Calculated properties

[r2SCAN+D3(BJ)] Cu2InGaS4 (space group I-4) (remark: doubtful: it includes the strain energy of another functional's geometry): formation energy = -0.71 eV per atom
[optB88-vdW] ordered In0.5Ga0.5S0.75Se0.25 (space group R3m) (remark: doubtful: it includes the strain energy of another functional's geometry): formation energy = -0.65 eV per atom
[PET-MAD-S 1.6 (machine-learned potential)] Zr5Li (space group P4/mmm): formation energy = 0.11 eV per atom
[r2SCAN meta-GGA] ordered In0.25Ga0.75P0.5Sb0.5 (space group R3m): formation energy = -0.24 eV per atom
[r2SCAN meta-GGA] Pb6Se5Te (space group C2/m): formation energy = -0.64 eV per atom
[DFT (PBEsol)] AgCuIn2Bi2 (space group F222): formation energy = 0.06 eV per atom
[r2SCAN+D4] Cs3K3Br2ClI3 (space group Cm) (remark: doubtful: it includes the strain energy of another functional's geometry): formation energy = -2.02 eV per atom
[r2SCAN+rVV10] VPtNi (space group P-6m2): formation energy = -0.36 eV per atom
[HSE06 hybrid DFT] Ag2NaInBr4 (space group P2/m): formation energy = -0.86 eV per atom
[DFT (PBEsol)] SrSn2Br5Cl (space group Cm): formation energy = -1.39 eV per atom
[r2SCAN meta-GGA] Ag3BiSe4 (space group C2/m): formation energy = -0.19 eV per atom
[r2SCAN meta-GGA] Sr2AuAs (space group Fm-3m): formation energy = -1.12 eV per atom
[optB88-vdW] Zr4Ag3In (space group P4/mmm): formation energy = -0.12 eV per atom
[LDA+SOC] Ta4WRu3 (space group I4/mmm) (remark: doubtful: it includes the strain energy of another functional's geometry): formation energy = -0.25 eV per atom
[MACE-MPA-0 (machine-learned potential)] Hg2ZnSSe2 (space group Imm2): formation energy = -0.36 eV per atom
[HSE06 hybrid DFT] Ti5C2N3 (space group P-6m2): formation energy = -0.98 eV per atom
[DFT (PBEsol)] ScAgSn2 (space group P4/mmm): formation energy = -0.42 eV per atom
[OFR2] InGa2Zn (space group P4/mmm): formation energy = 0.18 eV per atom
[PET-OMAD-S (machine-learned potential)] NbAgCu4 (space group F-43m): formation energy = 0.06 eV per atom
[HSE06 hybrid DFT] La2InGe (space group P4/mmm) (remark: doubtful: it includes the strain energy of another functional's geometry): formation energy = -0.71 eV per atom
[DFT (PBEsol)] NaZrO3 (space group C2/m): formation energy = -2.53 eV per atom
[r2SCAN+SOC] Mg3Hg3S4Se2 (space group P4mm) (remark: doubtful: it includes the strain energy of another functional's geometry): formation energy = -0.79 eV per atom
[OFR2] TaRhPt (space group P63/mmc): formation energy = -0.57 eV per atom
[DFT (PBEsol)] Mg3ZnGa2Al3 (space group P-62m): formation energy = -0.11 eV per atom
[AM05] ordered Ta0.5Nb0.5 (space group Fd-3m): formation energy = 0.00 eV per atom
[DFT-LDA] Au2CdSiS3Te (space group Cm): formation energy = -0.29 eV per atom
[r2SCAN meta-GGA] WVC2 (space group P-6): formation energy = -0.02 eV per atom
[DFT (PBEsol)] Mg4AuGa (space group I422): formation energy = -0.29 eV per atom
[r2SCAN+rVV10] NiCuIn4 (space group P4/mmm): formation energy = -0.13 eV per atom
[r2SCAN meta-GGA] Sc2CSb (space group P63/mmc): formation energy = -0.92 eV per atom
[DFT-LDA] ScRhCu2 (space group P4/mmm): formation energy = -0.47 eV per atom
[SCAN] ordered YAl0.5In0.5Cl4 (space group P-1) (remark: doubtful: it includes the strain energy of another functional's geometry): formation energy = -1.94 eV per atom